According to DFT-r2SCAN, a (0 0 1)-oriented surface of orthorhombic cesium tetrabromogallate (CsGaBr4) [Pnma] (10.0 Å thin film) has a surface energy of 0.1 J/m2.